First-principles data

r2SCAN gives Ba substituting for K in K₃B₂Nb₃O₁₂ (space group P31m) (substituted fraction x = 1/6) an average distance from the dopant site to its 17 nearest neighbors of 3.046 angstrom and a change in average atomic volume of -0.145 %.